First-principles data

compound & space group & system & method & remark & shortest Al–Se separation, defect charge +3 [angstrom] & shortest Al–Zn separation, defect charge +1 [angstrom] \\
\hline
MgZn7Se8 & F-43m & interstitial Al atom, atomically ordered alloy & DD-RSH-CAM & the guest may have taken a host atom's site; this charge state isn't settled & 2.37 & 2.43 \\